DFT results

(100) face of bare copper, ordered monolayer of the thiol C6H5F9S (R-SH → RS* + ½ H2, R = 1H,1H,2H,2H-perfluorohexyl), 2.63 molecules per square nanometre, with 1 in the computational cell by optB88-vdW on rev-vdW-DF2 geometries (remark: not checked against measurements; noisy by about 0.05 eV) → substrate work function before coating 4.84 eV